Calculated properties

HSE06 gives Be_Al–Hf_Al in wurtzite AlN (charge -1, spin 1/2, about C1 symmetry, nucleus: Al with 4 N at 1.87 to 1.92 Å, 2.97 Å from the atom with the most spin) (remark: the isotropic part lacks core polarization) an a_iso(²⁷Al) of 3.50 MHz and an axial part b of the aluminum-27 hyperfine interaction (A∥ = A_iso + 2b) of 6.01 MHz.

PBEsol on HSE06 geometries predicts that interstitial Rh in α-Al2O3 (R-3c) (charge +2, spin 1/2, about Ci symmetry, nucleus: Al with 6 O at 1.82 to 1.99 Å, 3.73 Å from the atom with the most spin, mean of 2 alike) (remark: the isotropic part lacks core polarization) has an a_iso(²⁷Al) of 10.7 MHz and an axial part b of the aluminum-27 hyperfine interaction (A∥ = A_iso + 2b) of 1.27 MHz.